Computed values

formula & symmetry & case & method & remark & ΔE$_{f}$ [eV] \\
\hline
NiTeSe & P3m1 & neutral vacancy on the Te sublattice, 27-atom cell, from the pure elements & PET-OMat-S (machine-learned potential) & doubtful: it includes the strain energy of another functional's geometry & 0.81 \\